Calculated properties

Formula	Theory	Remark	Result
BeSiN2(010)/AlF3(01-12)	r2SCAN+rVV10 with HSE06 band edges	-	VBO (BeSiN2 − AlF3) 3.41 eV; CBO (BeSiN2 − AlF3) -0.832 eV
NaCl(100)/NaLuS2(0001), fit 2	r2SCAN+rVV10 with HSE06 band edges	-	VBO (NaCl − NaLuS2) -2.41 eV; CBO (NaCl − NaLuS2) 1.02 eV
Na4OI2(001)/t-HfO2(001)	r2SCAN+rVV10 with HSE06 band edges	-	VBO (Na4OI2 − HfO2) 3.32 eV; CBO (Na4OI2 − HfO2) 0.740 eV
InNbO4(110)/cubic GeTe(110), fit 2	r2SCAN+rVV10 with HSE06 band edges	-	VBO (InNbO4 − GeTe) -3.94 eV; CBO (InNbO4 − GeTe) 0.644 eV
Mg3NF3(100)/IrAs3(100)	r2SCAN+rVV10 with HSE06 band edges	-	VBO (Mg3NF3 − IrAs3) -3.09 eV; CBO (Mg3NF3 − IrAs3) 1.66 eV
Sr4P2O(001)/Si(111), fit 2	r2SCAN+rVV10 with HSE06 band edges	-	VBO (Sr4P2O − Si) -1.04 eV; CBO (Sr4P2O − Si) -0.250 eV
P212121 ZnO2H2(001) on R-3c Al2O3(01-12)	r2SCAN+rVV10 with HSE06 band edges	-	VBO (ZnO2H2 − Al2O3) -0.327 eV; CBO (ZnO2H2 − Al2O3) -3.60 eV
hexagonal MoS2(0001)/BaGeO3(001)	r2SCAN+rVV10 with HSE06 band edges	-	VBO (MoS2 − BaGeO3) 1.36 eV; CBO (MoS2 − BaGeO3) -2.70 eV
NaI(100)/Ba3P14(010)	r2SCAN+rVV10 with HSE06 band edges	-	VBO (NaI − Ba3P14) -0.859 eV; CBO (NaI − Ba3P14) 1.17 eV
trigonal GeO2(10-11)/Ca4Bi2O(001)	r2SCAN+rVV10 with HSE06 band edges	-	VBO (GeO2 − Ca4Bi2O) -4.44 eV; CBO (GeO2 − Ca4Bi2O) 0.0689 eV
LaYO3(110)/AlInN2(100) [wurtzite (11-20)]	r2SCAN+rVV10 with HSE06 band edges	-	VBO (LaYO3 − AlInN2) -1.15 eV; CBO (LaYO3 − AlInN2) 2.69 eV
KMgF3(100)/zinc-blende BN(100)	r2SCAN+rVV10 with HSE06 band edges	-	VBO (KMgF3 − BN) -4.87 eV; CBO (KMgF3 − BN) -0.861 eV
C2/c LuNbO4(110) on Fm-3m BaS(100)	r2SCAN+rVV10 with HSE06 band edges	-	VBO (LuNbO4 − BaS) -1.58 eV; CBO (LuNbO4 − BaS) 0.562 eV
InN(10-10)/KH(100), fit 2	r2SCAN+rVV10 with HSE06 band edges	-	VBO (InN − KH) 1.87 eV; CBO (InN − KH) -1.95 eV
Pnma Ca3SiO(110) on Fm-3m CaF2(111), fit 3	r2SCAN+rVV10 with HSE06 band edges	-	VBO (Ca3SiO − CaF2) 7.80 eV; CBO (Ca3SiO − CaF2) -1.14 eV
In2Ge2O7(110)/K2SiF6(111)	r2SCAN+rVV10 with HSE06 band edges	-	VBO (In2Ge2O7 − K2SiF6) 1.64 eV; CBO (In2Ge2O7 − K2SiF6) -4.69 eV
ZnAl2S4(100)/TeO3(01-12)	r2SCAN+rVV10 with HSE06 band edges	-	VBO (ZnAl2S4 − TeO3) 2.55 eV; CBO (ZnAl2S4 − TeO3) 2.82 eV
AgYTe2(100)/HgCdTe2(001) [zincblende (100)]	r2SCAN+rVV10 with HSE06 band edges	-	VBO (AgYTe2 − HgCdTe2) -0.364 eV; CBO (AgYTe2 − HgCdTe2) 0.641 eV
Pnma GdAlO3(001) on F-43m SiC(110)	r2SCAN+rVV10 with HSE06 band edges	4f levels left out	VBO (GdAlO3 − SiC) -3.02 eV; CBO (GdAlO3 − SiC) 1.60 eV
InGaAs2(100) [zincblende (110)]/TiO2(110) (P42/mnm)	r2SCAN+rVV10 with HSE06 band edges	-	VBO (InGaAs2 − TiO2) 2.07 eV; CBO (InGaAs2 − TiO2) -0.747 eV
K3AuO(110)/AlGaN2(100) [wurtzite (11-20)], fit 2	r2SCAN+rVV10 with HSE06 band edges	-	VBO (K3AuO − AlGaN2) 0.611 eV; CBO (K3AuO − AlGaN2) -2.37 eV
AgIn5Se8(001)/ZnSe(100), fit 2	r2SCAN+rVV10 with HSE06 band edges	-	VBO (AgIn5Se8 − ZnSe) -1.23 eV; CBO (AgIn5Se8 − ZnSe) -2.39 eV
TlAsS2(001)/PrOI(001)	r2SCAN+rVV10 with HSE06 band edges	4f levels left out	VBO (TlAsS2 − PrOI) 1.69 eV; CBO (TlAsS2 − PrOI) -0.475 eV
I4/mmm CaO2(001) on P4/nmm WO3(001)	r2SCAN+rVV10 with HSE06 band edges	-	VBO (CaO2 − WO3) 0.856 eV; CBO (CaO2 − WO3) 4.30 eV
Ta2O5(111)/LaVO4(001)	r2SCAN+rVV10 with HSE06 band edges	-	VBO (Ta2O5 − LaVO4) 0.957 eV; CBO (Ta2O5 − LaVO4) 0.525 eV
Ba2PbO4(110)/Si(110), fit 2	r2SCAN+rVV10 with HSE06 band edges	-	VBO (Ba2PbO4 − Si) -1.59 eV; CBO (Ba2PbO4 − Si) -0.301 eV
monoclinic BiVO4(11-1)/Si(111), fit 2	r2SCAN+rVV10 with HSE06 band edges	-	VBO (BiVO4 − Si) -2.27 eV; CBO (BiVO4 − Si) -0.244 eV
F-43m ZnTe(100) on Fm-3m MgSe(100)	r2SCAN+rVV10 with HSE06 band edges	-	VBO (ZnTe − MgSe) 1.10 eV; CBO (ZnTe − MgSe) 0.598 eV
BeTe(110)/La2Hf2O7(110)	r2SCAN+rVV10 with HSE06 band edges	-	VBO (BeTe − La2Hf2O7) 3.19 eV; CBO (BeTe − La2Hf2O7) -0.332 eV
K2HgO2(001)/BaSnO3(100)	r2SCAN+rVV10 with HSE06 band edges	-	VBO (K2HgO2 − BaSnO3) 1.28 eV; CBO (K2HgO2 − BaSnO3) 1.99 eV
InAs(110)/BaAgP(10-12)	r2SCAN+rVV10 with HSE06 band edges	-	VBO (InAs − BaAgP) -0.421 eV; CBO (InAs − BaAgP) -0.865 eV
TlSbTe2(10-11)/GaAs(110), fit 3	r2SCAN+rVV10 with HSE06 band edges	-	VBO (TlSbTe2 − GaAs) 0.442 eV; CBO (TlSbTe2 − GaAs) -0.753 eV